r2SCAN predicts that B at the Si position in 3C-SiC (No. 216) (in the q = -1 charge state) has a distance from B to C (the 4 nearest C) of 1.77 Å and a stretching force constant between B and C (the 4 nearest C) of 2.6 eV/Å².